First-principles data

According to DFT-LDA, CoMn2Ni (space group P4/mmm, No. 123) has a magnetization M of 2.23 μB per atom.
At the r2SCAN meta-GGA level, PdTe2 (space group P-3m1) (at 3 GPa) shows a frequency of the lowest Γ-point optical mode (negative values denote imaginary frequencies) of 74.67 cm-1.
At the PET-OMat-S (machine-learned potential) level, MoAg (space group R-3m) shows a ΔEf of 0.53 eV atom⁻¹.
According to DFT-LDA, N2TiZr (space group P4/mmm, No. 123) has a ΔEf of -2.18 eV atom⁻¹.
At the PET-OMAD-S (machine-learned potential) level, CHf2N3Ti2 (space group R3m, No. 160) shows a mean atomic volume of 10.6 Å^3/atom.
At the r2SCAN meta-GGA level, BaH3In (space group Pm-3m, No. 221) shows a DOS near EF (about ±0.2 eV) of 0.353 states/eV per atom.
According to PET-MAD-S 1.6 (machine-learned potential), Ru2S2SeSn (space group Pc, No. 7) (uniaxially strained by +3% along [010], zero transverse strain) has a strain energy Es of 12.60 meV atom⁻¹ and a σ (uniaxial, tension positive) of 7.198 GPa.
According to WC, BiCa2LiO12Ti4 (space group I4/mmm, No. 139) (4 GPa) has a calculated lowest direct bandgap of 2.025 eV.
According to rSCAN, LaTiO2Te (space group P4/mmm) has a DOS near EF (about ±0.2 eV) of 0.426 states/eV per atom.
According to rev-vdW-DF2, Mo4Se3Te5 (space group Pm, No. 6) has a ΔEf of -0.40 eV atom⁻¹.
According to MACE-MPA-0 (machine-learned potential), hexagonal trisodium bismuthide (space group P6_3/mmc, No. 194) has a mean atomic volume of 31.6 Å^3/atom.
According to DFT-LDA, Ga3InSe2Te2 (space group P3m1, No. 156) (remark: doubtful) has a G_VRH of 17.24 GPa, an E_VRH of 43.35 GPa, a C11 of 79.89 GPa, a C12 of 24.22 GPa, a C13 of 14.06 GPa and a C33 of 32.46 GPa.
At the r2SCAN+SOC level, GaLiMo2O8 (space group P-1, No. 2) ((010) in-plane biaxial strain of -1.2%) shows a harmonic mean of the directional hole effective masses of 5.494 m0.
According to DFT (PBE), GaN3Sc2 (space group Immm, No. 71) has a low-frequency dielectric constant of 111.1.
According to DFT (PBE), HfNb (space group R-3m, No. 166) has an a of 3.078 angstrom, a c of 14.91 angstrom, a volumetric mass density of 11.05 g/cm3, an average nearest-neighbor distance ⟨dNN⟩ of 3.055 angstrom and a shortest interatomic distance involving Nb of 3.055 angstrom.
According to LDA+SOC, 2H-SSeW has a mean atomic volume of 18.2 Å^3/atom.